isolated system of one neutral nickel atom and one neutral cadmium atom, lowest-energy state found, zero impact parameter, as a function of c.m. collision energy; scalar-relativistic CCSD(T) (remark: not checked against measurements; less sure, as one determinant describes the pair poorly); distance of closest approach at 10 eV: 1.605 Å; distance of closest approach at 30 eV: 1.362 Å
wurtzite Al0.75Sc0.25N with La on 16.7% of the cation sites, (0001) film at -2% biaxial strain, one quasi-random Al28Sc12La8N48 cell; DFT-r2SCAN (remark: the same calculation in HSE06 missed its lab check); computed band gap (counting any defect levels): 2.54 eV
rutile SnO2 in P42/mnm, Sb on Sn's site next to a vacancy of O, charge +1; DFT-r2SCAN (remark: such values missed their lab check); initial-state O 1s core-level shift ΔEB with respect to the perfect crystal for the atom at 2.2 Å from the defect centre: 0.54 eV; mean initial-state O 1s binding energy shift of 2 atoms at 2.4 Å from the defect centre, relative to the pristine crystal: 0.35 eV; initial-state O 1s core-level shift ΔEB with respect to the perfect crystal for the atom at 2.5 Å from the defect centre: 0.41 eV; oxygen 1s initial-state core-level shift (CLS) in binding energy with respect to the pristine crystal, for the one atom with the lower value among 2 inequivalent types 3.0 Å from the center of the defect: 0.50 eV; average initial-state O 1s core-level shift (CLS, binding-energy scale) from pristine bulk for 2 atoms in the shell 3.0 Å from the defect center, higher in value of the shell's 2 environments: 0.60 eV; mean initial-state O 1s binding energy shift of 2 atoms at 3.2 Å from the defect centre, relative to the pristine crystal: 0.54 eV
amorphous In-Zn-O with In:Zn = 2:1, O atom (bonded to 4 In; 2.96 Å from the defect) at an O vacancy holding one H (charge -1; as H on metal; the missing O was bonded to 3 In; nearest metals In at 1.5 Å, In at 2.1 Å, In at 2.4 Å, Zn at 2.4 Å and In at 3.6 Å); DFT-r2SCAN (remark: not checked against measurements; a learned potential made the glass; it may ionize in a larger cell; metals trap two of the electrons, and in HSE06 such forms are almost never as stable as charge +1; includes a lasting rearrangement of the glass; without the cell's charged background, about 0.2 eV higher per unit of positive charge; with the core hole its sign may differ); initial-state oxygen 1s core-electron binding energy minus its mean value in the film without defects: 0.77 eV; ΔEB(O 1s, initial state) with respect to the same site in the defect-free cell: 0.08 eV
HfO2 in P42/nmc, interstitial Ti; DFT-HSE06 (remark: a lower state may be missing; this method missed its lab check on levels); E_ZPL (hole capture, initial charge +3): 3.34 eV; dFC (hole capture, initial charge state +3): 1.18 eV; mean phonon energy of the q → q + 1 hole-capture transition with q = +3: 63 meV; crossing-point barrier for nonradiative multiphonon hole capture by the center in charge state +3: 0.98 eV; photoluminescence peak energy for radiative recombination of a valence-band hole with the defect in charge state +3: 2.15 eV; free-to-bound emission linewidth at 300 K (hole capture in charge state +3): 0.70 eV
gas-phase reaction Ir(acac)(cod) → Ir(cyclo[CH2CH2CHCHCH2CHCHCH])(acac) + H, acac: acetylacetonate, cod: 1,5-cyclooctadiene; rev-vdW-DF2//PBE0-D3(BJ) (remark: not checked against measurements); enthalpy of reaction at 298 K: 369.0 kJ mol⁻¹
F_O defect in a-In-Ga-O (In/Ga = 1/2), O site originally coordinated by Ga (1.84 Å) and two In (2.11, 2.19 Å), EF at the CBM, referenced to ½F₂ and ½O₂; HISS (remark: a learned potential made the glass; not checked against measurements; one site in one model); E_form, charge state +1: 0.03 eV; E_form, charge state -1: -0.11 eV
dissociative electron attachment to gas-phase Si₂Cl₆ yielding Cl⁻ and Si(SiCl₃)Cl₂; r2SCAN-D4//ωB97X-D3(BJ) (remark: not checked against measurements); reaction threshold energy from thermochemistry at 0 K: 0.91 eV
amorphous In-Ga-Zn-O (In:Ga:Zn = 1:1:2), O atom (bonded to 1 In and 3 Zn; 3.04 Å from the defect) at an O vacancy holding two H (charge +2; as one H on metal and a hydroxyl; the missing O was bonded to 2 In and 2 Zn; nearest metals Zn at 1.8 Å, In at 2.1 Å, In at 2.4 Å, Zn at 3.0 Å and Ga at 3.4 Å); HSE06 on r2SCAN geometries (remark: such values missed their lab check; a learned potential made the glass; the sign means little, as η is near 1); ¹⁷O quadrupolar coupling constant C_Q: -1.44 MHz
Si(100)-(2×1), with one Cl on each dimer atom, etch step (*Si)2GeCl2 + HCl(g) → (*Si)GeCl3 + *SiH (HCl breaking the Ge-Si back bond; once the site has reacted with 1 Cl2; Ge in place of the reacting Si atom), 1.18 nm² cell; HSE06-D3(BJ)//r2SCAN+rVV10 with a ωB97M-V cluster correction (remark: r2SCAN+rVV10 missed its lab check on barriers; a lower path may exist; includes the strain of a crowded layer); energy barrier from the adsorbed state: 1.99 eV; saddle-point energy relative to the separated reactants: 1.74 eV; barrier height for the reverse reaction: 2.50 eV
initially bare InP(110), after adsorbing 0.7 HBr per nm², 1.47 nm² cell; HSE06//r2SCAN+rVV10 (remark: r2SCAN+rVV10 missed its lab check on level shifts); VBM of the upper half of the slab vs. vacuum: -5.91 eV; lowest unoccupied eigenvalue of the upper half of the slab, aligned to the vacuum level: -4.08 eV
a-SiO₂ (4.1 OH/nm²), etch step (*O)2SiF2 + CHF3(g) → (*O)SiF3 + *OCHF2 (CHF3 breaking the Si-O back bond; once the site has reacted with 1 HF), Si site with initial bond lengths Si-F 1.57, 1.58 Å and Si-O 1.60, 1.61 Å, breaking the 1.61 Å bond, 1.45 nm² cell; HSE06-D3(BJ)//r2SCAN+rVV10 with a ωB97M-V cluster correction (remark: r2SCAN+rVV10 missed its lab check on barriers; one patch of a glass that a learned potential made; one site of one small amorphous model; the saddle may be that of another motion; the surface is metastable, as it has a lower form); activation energy Ea with respect to the adsorbed reactant state: 2.51 eV; saddle-point energy relative to the separated-reactant asymptote: 2.18 eV; backward barrier: 2.50 eV; largest energy rise from any state to a later one on the reaction profile (overall barrier): 2.51 eV
amorphous In-Ga-Zn-O (In:Ga:Zn = 10:1:1), In atom (bonded to 6 O; 3.82 Å from the defect) at an O vacancy holding two H (charge 0; as two H on metals; the missing O was bonded to 3 In and 1 Zn; nearest metals In at 2.1 Å, In at 2.2 Å, Zn at 2.3 Å, In at 3.1 Å and In at 3.2 Å); DFT-r2SCAN (remark: not checked against measurements; a learned potential made the glass; with the core hole its sign may differ); initial-state indium 1s core-electron binding energy minus its mean value in the film without defects: -0.32 eV; ΔEB(In 1s, initial state) with respect to the same site in the defect-free cell: -0.29 eV
adsorbate-free Mo (110) facet, S atom (in CH3S; bonded to C, and to 3 Mo of the surface) of reacted MeSH (split into CH3S (on Mo) and H (on Mo)), surface coverage 0.89 nm⁻²; r2SCAN ΔSCF on r2SCAN+rVV10 geometries (remark: not checked against measurements; other products may be lower); core-level S 2p3/2 binding-energy shift (relative to S bonded to H and C in gaseous MeSH, after adding the adsorbate-free surface's work function): -1.97 eV; initial-state part of the S 2p3/2 shift (relative to S bonded to H and C in gaseous MeSH, after adding the adsorbate-free surface's work function): 1.89 eV; final-state (screening) part of the S 2p3/2 shift (relative to S bonded to H and C in gaseous MeSH, after adding the adsorbate-free surface's work function): -3.86 eV
a-InGaZnO₄ at a low density of 5.24 g/cm³, Zn atom (bonded to 4 O; 3.61 Å from the defect) at an O vacancy holding one H (charge -1; as H on metal; the missing O was bonded to 2 Ga and 1 Zn; nearest metals Ga at 2.0 Å, Ga at 2.2 Å, In at 2.6 Å, Zn at 2.6 Å and Ga at 3.3 Å); LAK on r2SCAN geometries (remark: such values missed their lab check; a learned potential made the glass; it may ionize in a larger cell; metals trap two of the electrons, and in HSE06 such forms are almost never as stable as charge +1); nuclear quadrupole coupling constant C_Q of ⁶⁷Zn: 23.3 MHz
AlH2Cp adsorbed on Al-terminated Al3Ta(110); detailed balance with unit sticking on optB88-vdW//rev-vdW-DF2 (remark: the same calculation in rev-vdW-DF2 missed its lab check on binding energies); desorption rate constant at 200 °C, log10(k/s⁻¹): -7.1; desorption rate constant at 300 °C, log10(k/s⁻¹): -2.7; desorption rate constant at 400 °C, log10(k/s⁻¹): 0.4
aqueous conversion of [Sn(C6H5N3)(H2O)3]²⁺ (distorted seesaw, singlet, ligand bound by 1 ring N, protonated at ring N) to [Sn(C6H5N3)(H2O)4]²⁺ (square pyramidal, singlet, ligand bound by 1 ring N, protonated at ring N), balanced by liquid water; ligand, in any protonation state: benzotriazole; r2SCAN-D4/SMD//B3LYP-D4 with no outer waters (remark: not checked against measurements); ΔG°(25 °C): 9.4 kJ mol⁻¹
gas-phase dissociative electron attachment e⁻ + MoCl4(NEt2) → MoCl4 + NEt2⁻; r2SCAN-D4//ωB97X-D3(BJ) (remark: not checked against measurements); reaction threshold energy from thermochemistry at 0 K: 1.21 eV
gas-phase reaction HfH(NMe2)3 → Hf(NMe2)3 + H; a collision-limit estimate on ωB97M-V//PBE0-D3(BJ) (remark: not checked against measurements); log10 of an upper bound on the high-pressure rate constant in s⁻¹ at 200 °C: -22.4; log10 of an upper bound on the high-pressure rate constant in s⁻¹ at 300 °C: -15.6; log10 of an upper bound on the high-pressure rate constant in s⁻¹ at 400 °C: -10.8
3-layer InSe with AbbA BccB CaaC stacking, stacking order: bottom → top, anions: uppercase, doping: symmetric dual gate, carrier temperature: 300 K, geometry: fixed, step: top vacuum − bottom vacuum, each extrapolated to midway between the outermost atoms; DFT (LDA) (remark: the same calculation in r2SCAN+rVV10 missed its lab check); potential step ΔV at 3×10¹³ cm⁻² electron doping: -38.5 mV
(110)//(001) interphase boundary between BCC W and B20-structured CoSi, lower crystal first, 8:3 ratio of surface cells, max. strain 1.9%, 10° between close-packed directions of adjacent crystals; LDA + Landauer transport (remark: the same calculation in r2SCAN missed its lab check on sharp joins of pure metals; an idealized interface; sensitive to the cell, as the crystal has few channels; its magnetic state is unsure); RA product: 20.0 fΩ m²; mean reflection coefficient for electrons arriving from the bottom W layer: 95.9 %; mean interface reflection probability for electrons from the upper CoSi: 52.4 %; areal Landauer conductance: 0.03715 ×10¹⁵ S/m²
(010) 180° DW in polar Pca21-phase ZrO₂, with the tetragonal pattern reversed and the polar layers in register, which is locally Pbca, strained across the polar axis by 0% along a and +3% along b; DFT-PBEsol (remark: not checked against measurements); domain wall energy: 8.3 mJ/m²; barrier for the whole domain wall to move one step, with oxygen crossing the cation plane: 209.8 mJ/m²; change in P across the wall, with O moving through the cation plane: 135.2 μC/cm²
bare Pt(111), reaction Hf(NMe2)4 → C8H23HfN4* + H* (by C-H scission; Hf(NMe2)4 = tetrakis(dimethylamido)hafnium) at a full inhibitor layer of acetylacetone (enol) (bound by Hacac → C5H7O2* + ½ H2; 2.4 per nm²), less one molecule per cell,, 1.67 nm² cell; rev-vdW-DF2//r2SCAN+rVV10 (remark: not checked against measurements); ΔE‡ relative to the separated reactants: -0.64 eV; reaction barrier from the adsorbed state: 0.40 eV; change in transition-state energy due to the inhibitor (inhibited − uninhibited, most favorable site on each): 2.13 eV; energy change of reaction from isolated reactants to adsorbed products: -1.20 eV
the gas-phase reaction MoHF5 → MoF4 + HF; CCSD(T)//PBE0-D3(BJ) (remark: not checked against measurements; the products need a change of spin); enthalpy of activation, ΔH‡, at T = 298 K for one step: 63.7 kJ mol⁻¹